| Compound | Case | Theory | Remark | Shortest bond from adsorbate Al to surface Al [Å] |
|---|---|---|---|---|
| atomic Al adsorbed on Al-terminated θ-CuAl2(001) precovered with 15.7 Al per nm² | 1.46 nm² cell | rev-vdW-DF2 | the surface itself rearranges | 2.66 |